Calculated properties

Crystal, Space group, System, Theory, Remark, Result
ordered InTe0.5S0.5, "Ima2, no. 46", -, GGA-PBEsol, -, maximum first-shell bond length around tellurium 2.820 Å
BiSbTe3, "P2_1/m, no. 11", biaxially strained by -1% in the (001) plane, PBE+D3(BJ), -, maximum first-shell bond length around tellurium 3.221 Å
Cd3Se2Te, "Cmc2_1, no. 36", -1.2% [100] uniaxial strain, GGA-PBEsol, -, maximum first-shell bond length around tellurium 2.803 Å; average Poisson strain 0.419 %
ordered In0.625Ga0.375Te, "C2, no. 5", -, r²SCAN, doubtful: the cell may not be fully relaxed, maximum first-shell bond length around tellurium 3.247 Å
Hg3Pb2SeTe4, "Imm2, no. 44", -, GGA-PBEsol, -, maximum first-shell bond length around tellurium 3.373 Å
PtVTe4, "P2/m, no. 10", -0.8% [100] uniaxial strain, PBE+D3(BJ), -, maximum first-shell bond length around tellurium 2.739 Å; average Poisson strain 0.236 %
WMo3Te8, Pmm2, +1% uniaxial strain along [001], rev-vdW-DF2, -, maximum first-shell bond length around tellurium 2.741 Å; average Poisson strain -0.219 %
Zn2SeTe, P2, +1.2% biaxial strain in the (100) plane, GGA-PBEsol, -, maximum first-shell bond length around tellurium 2.683 Å; perpendicular strain ε_⊥ along the (100) normal -1.027 %